Calculated properties

| crystal | case | functional | remark | tensile surface stress along the 4.58 Å in-plane lattice vector (compression negative) [N/m] | surface stress f$_{⊥}$ (perpendicular to the 4.58 Å cell edge, positive for tension) [N/m] | magnitude of the surface stress f$_{xy}$ (x along the 4.58 Å cell edge) [N/m] |
|---|---|---|---|---|---|---|
| free-standing TiO$_{2}$ in the rutile structure (P42/mnm, (001) slab, thickness = 12 cation layers) | bare surfaces | r²SCAN+rVV10 | not checked against measurements | 1.05 | 1.05 | 0.01 |